Ba3ScB9O18 (P63/m) by r2SCAN meta-GGA → field gradient Vzz (Sc) -1.77 ×10²¹ V/m², field gradient's asymmetry (Sc) 0.00, quadrupole coupling size (Sc) 9.39 MHz, highest NQR line (Sc) 2.01 MHz
LaNiAu (C2/m, monoclinic) by r2SCAN meta-GGA → mean Bader charge (La) 1.56 e, mean Bader charge (Ni) -0.66 e, mean Bader charge (Au) -0.90 e